Computed values

Mg$_5$ZnP$_2$BiAs (Amm2, #38) / PET-MAD-S 1.6 (machine-learned potential) / enthalpy of formation: -0.4 eV atom⁻¹
Pd$_5$AuSn$_2$ intermetallic (Amm2, #38) / PBEsol / enthalpy of formation: -0.5 eV atom⁻¹
SnWO$_5$ (tin tungsten oxide) (Amm2, #38) / PBE / enthalpy of formation: -1.7 eV atom⁻¹
VNbO$_4$ (vanadium niobium oxide) (P$\bar{4}$m2, #115) / SCAN / enthalpy of formation: -2.8 eV atom⁻¹
Ba2TiTaO6 (P4/mmm) / LDA (remark: doubtful: it includes the strain energy of another functional's geometry) / enthalpy of formation: -3.4 eV atom⁻¹
CsVBr$_3$ (cesium vanadium bromide) (P6$_3$/mmc, #194), ferromagnetic / PBEsol / enthalpy of formation: -1.4 eV atom⁻¹
Ni$_6$BSi$_2$ (P$\bar{6}$2m, #189) / PBEsol (remark: doubtful: it includes the strain energy of another functional's geometry) / enthalpy of formation: -0.5 eV atom⁻¹
WSeTe (P$\bar{3}$m1, #164) / r2SCAN+rVV10 (remark: doubtful: it includes the strain energy of another functional's geometry) / enthalpy of formation: -0.3 eV atom⁻¹